BaICl in Pnma
functional: r²SCAN+rVV10
remark: without LO-TO splitting
ω$_{max}$(Γ): 177 cm^-1

GeSi$_2$O$_6$ in C2
functional: r2SCAN
remark: without LO-TO splitting
ω$_{max}$(Γ): 1171 cm^-1

Ba2Ca(BO3)2 in C2/m
functional: r2SCAN
remark: without LO-TO splitting
ω$_{max}$(Γ): 1228 cm^-1

Pb$_2$CdF$_6$ in P$\bar{3}$m1
functional: r2SCAN
remark: without LO-TO splitting
ω$_{max}$(Γ): 355 cm^-1